First-principles data

- PdPtF8 (C2, monoclinic): r²SCAN density 5.97 g/cm³, energy above competing phases -8 meV/atom, cohesive energy 3.09 eV/atom
- AgNbF7 (P1, triclinic): r²SCAN density 4.49 g/cm³, cohesive energy 4.35 eV/atom
- Sc5Ga3 (C2/m): r²SCAN density 4.31 g/cm³, energy above competing phases 9 meV/atom, cohesive energy 4.18 eV/atom, states at Fermi level 0.79 per eV per atom
- fluorite-type NiSi2: r²SCAN density 4.89 g/cm³, energy above competing phases -30 meV/atom, cohesive energy 5.01 eV/atom, states at Fermi level 0.27 per eV per atom; vs expt.: density 4.8 g/cm³ (300 K)
- alpha-CdSO4 (Pmn21): r2SCAN+rVV10 density 4.82 g/cm³, energy above competing phases -111 meV/atom, cohesive energy 4.22 eV/atom; vs expt.: density 4.691 g/cm³ (given as specific gravity)
- Ti6ZnAl (P-6m2, hexagonal): GGA-PBE density 4.77 g/cm³, energy above competing phases 14 meV/atom, cohesive energy 4.71 eV/atom, states at Fermi level 1.45 per eV per atom
- LuScNi2P2 (Pmn21, orthorhombic): r²SCAN density 7.65 g/cm³, energy above competing phases 48 meV/atom, cohesive energy 5.31 eV/atom, states at Fermi level 0.06 per eV per atom
- delafossite-type CuTaN2: r²SCAN density 9.15 g/cm³, energy above competing phases 147 meV/atom
- NbVSe4 (P2/m): r²SCAN density 5.61 g/cm³, energy above competing phases 25 meV/atom, cohesive energy 4.45 eV/atom, states at Fermi level 0.24 per eV per atom
- LaHg2 (P6/mmm, hexagonal): r²SCAN density 11.26 g/cm³, energy above competing phases -23 meV/atom, cohesive energy 2.20 eV/atom, states at Fermi level 0.70 per eV per atom
- ThTi2O6 (C2/m): r2SCAN+rVV10 density 6.12 g/cm³, energy above competing phases 10 meV/atom, cohesive energy 7.36 eV/atom; vs expt.: density 6 g/cm³ (β, brannerite, single crystal, directly measured)
- Na2CdSe2 (Cc, monoclinic): r²SCAN density 4.02 g/cm³, energy above competing phases 24 meV/atom, cohesive energy 2.72 eV/atom
- FeO2 (C2, monoclinic): r2SCAN+U density 4.20 g/cm³
- MnPtCl6 (Fm-3m, cubic): r²SCAN density 3.47 g/cm³, energy above competing phases 270 meV/atom, cohesive energy 2.85 eV/atom
- Li3Ni4MnO8 (P1): r²SCAN density 5.27 g/cm³, energy above competing phases 11 meV/atom, cohesive energy 4.74 eV/atom
- MnO (R3m): r2SCAN+U density 4.57 g/cm³; vs expt.: MnO (rock salt, Fm-3m): density 5.365 g/cm³ (298 K, X-ray)
- Sn5N2Se10 (I-4, tetragonal): r²SCAN density 3.38 g/cm³, energy above competing phases 57 meV/atom, cohesive energy 3.33 eV/atom
- Sr2LuSbO6 (I4/m, tetragonal): r²SCAN density 6.86 g/cm³, energy above competing phases 8 meV/atom, cohesive energy 5.69 eV/atom; vs expt.: Sr2LuSbO6 (cubic, Fm-3m): density 6.9 g/cm³
- KLiPbCl6 (R3, rhombohedral): r2SCAN+rVV10 density 3.17 g/cm³, energy above competing phases 85 meV/atom, cohesive energy 2.96 eV/atom
- shcherbinaite (V2O5): r2SCAN+rVV10 density 3.50 g/cm³, cohesive energy 5.94 eV/atom; vs expt.: density 3.4 g/cm³ (given as relative density), cohesive energy 3802 kJ/mol (orthorhombic, atomization energy at 0 K)
- La6O5I6 (Pmm2, orthorhombic): r2SCAN+rVV10 density 5.93 g/cm³, energy above competing phases 11 meV/atom, cohesive energy 5.72 eV/atom
- NaLaGe (P-62m, hexagonal): r²SCAN density 4.87 g/cm³, cohesive energy 3.55 eV/atom, states at Fermi level 0.04 per eV per atom
- tetragonal PdS: r2SCAN+rVV10 density 6.69 g/cm³, energy above competing phases -128 meV/atom, cohesive energy 4.23 eV/atom; vs expt.: density 6.7 g/cm³ (300 K), cohesive energy 3.75 eV per atom (heats of formation)
- LT-Mg2NiH4: r²SCAN density 2.77 g/cm³, energy above competing phases -57 meV/atom, cohesive energy 2.79 eV/atom; vs expt.: density 2.72 g/cm³
- KOH·H2O (Pmm2, orthorhombic): r2SCAN+rVV10 density 1.85 g/cm³, energy above competing phases 44 meV/atom, cohesive energy 3.56 eV/atom
- EuPtSi (P-6m2): GGA-PBE density 9.50 g/cm³, energy above competing phases 70 meV/atom, cohesive energy 4.99 eV/atom, states at Fermi level 1.16 per eV per atom
- Cr2H2F3 (C2/c, monoclinic): r²SCAN density 3.78 g/cm³, energy above competing phases 140 meV/atom, cohesive energy 3.68 eV/atom, states at Fermi level 0.08 per eV per atom
- AgCuSe (Cmcm, orthorhombic): r²SCAN density 6.62 g/cm³, cohesive energy 3.20 eV/atom; vs expt.: AgCuSe (eucairite): density 7.5 g/cm³
- CrVOF3 (P1, triclinic): r2SCAN+U density 4.09 g/cm³, energy above competing phases 102 meV/atom
- Ba2CuO2Cl (R-3m): GGA-PBE density 4.40 g/cm³, energy above competing phases -69 meV/atom, cohesive energy 4.65 eV/atom
- Sr2MnI4F2 (P-4m2, tetragonal): r2SCAN+rVV10 density 4.71 g/cm³, energy above competing phases 17 meV/atom, cohesive energy 4.03 eV/atom
- rhombohedral LaCoO3: r2SCAN+U density 7.12 g/cm³, energy above competing phases -25 meV/atom; vs expt.: density 7.3 g/cm³ (perovskite, from unit-cell volume)